DFT results

Q: What does MACE-MPA-0 (machine-learned potential) give for BaMn2PSb (I4mm)?
A: The E_form is -0.51 eV/atom.

Task: estimate the optB88-vdW result for SnPtS4 (P2/m) (remark: without LO-TO splitting).
Answer: ω_max(Γ) 323 1/cm

Q: What does HSEsol give for AuRh₂Y₃ (P4/mmm, No. 123)?
A: The cell volume per atom is 20.3 Å^3/atom.

Q: What does HSE give for AlSrBa₂O (P4/mmm, No. 123)?
A: The lowest q = 0 optical phonon frequency ν_opt (minus sign if imaginary) is 54.42 1/cm.

Q: What does GGA-PBEsol give for In₅AgAuPd₅ (Cm, No. 8) (+1% biaxial strain in the (100) plane)?
A: The cell volume per atom is 20.2 Å^3/atom.

Task: estimate the PBEsol+SOC result for Cu6InO8 (Fm-3m).
Answer: DOS near E_F (about ±0.4 eV) 0.455 states/eV per atom

Q: What does HSE06@PBE give for W3MoO12 (Pmm2) (+1% biaxial strain in the (010) plane)?
A: The calculated minimum direct energy gap is 1.986 eV.

Experimentally, MgGeP2 (sphalerite, F-43m) has a band gap of 2.0 eV.
Q: What does evGW0@r²SCAN give for MgGeP₂ (P4̄m2, No. 115)?
A: The calculated bandgap energy is 1.29 eV.

When unstrained CuGaSe2 (chalcopyrite, I-42d) is measured, the band gap is 1.68 eV.
Task: estimate the WC result for chalcopyrite CuGaSe2 (I-42d) (+1.6% biaxial strain in the (110) plane) (remark: doubtful: the gap is so narrow that the bands may be crossed or inverted).
Answer: calculated bandgap energy 0.04 eV

Q: What does PET-OMat-S (machine-learned potential) give for Sn₅CuSb₄ (I4/mmm, No. 139)?
A: The cell volume per atom is 27.8 Å^3/atom.

Q: What does SevenNet-0 (machine-learned potential) give for WCo2Ni (P4/mmm) (+2.4% uniaxial strain along [001])?
A: The strain energy per atom is 3.423 meV/atom and the longitudinal stress in uniaxial tension (+) or compression (−) is 3.908 GPa.

Experiment gives Ir3Si (I4/mcm) a formation enthalpy of -36.7 kcal/mol, or -0.398 eV/atom (298 K).
Q: What does r²SCAN give for Ir₃Si (Fm3̄m, No. 225)?
A: The E_form is 0.26 eV/atom.

Task: estimate the GGA-PBEsol result for Ga₃PBiSb (P3m1, No. 156).
Answer: calculated density 5.935 g cm⁻³, avg. NN distance r_NN 2.521 angstrom, unit cell dimension a 4.213 angstrom, length of lattice vector c 10.39 angstrom and average nearest-neighbor distance at the 4-coordinate Bi site 2.681 angstrom

Q: What does PBEsol+SOC give for Ir₂FeCr (Pmmm, No. 47) (remark: doubtful)?
A: The net magnetization is 0.48 μB/atom.

Q: What does r²SCAN give for GaAl₂P₂As (I4mm, No. 107)?
A: The unit cell dimension a is 3.630 angstrom, the length of lattice vector c is 15.47 angstrom, the calculated density is 4.243 g cm⁻³, the avg. NN distance r_NN is 2.534 angstrom, the shortest P nearest-neighbour distance is 2.494 angstrom and the maximum first-shell bond length around phosphorus is 2.572 angstrom.

Task: estimate the HSE06+D3(BJ) result for C30H32N2O2 (P-1) (at 3 GPa) (remark: doubtful: the cell isn't fully relaxed).
Answer: calculated minimum direct energy gap 1.506 eV